r²SCAN predicts that LaFe3O6 [Iba2] has a V/N of 12.1 Å³/atom.

r²SCAN predicts that O5RuSr3 [P4/mbm] has a mass density of 5.59 g cm⁻³ and an energy relative to competing phases of 12 meV/atom.

HSE predicts that Al2O6W [P42/mnm] has a V/N of 9.6 Å³/atom.

HSE predicts that K8SrCaW4ReO20(AsO4) [P1] has a calculated band gap of 4.30 eV.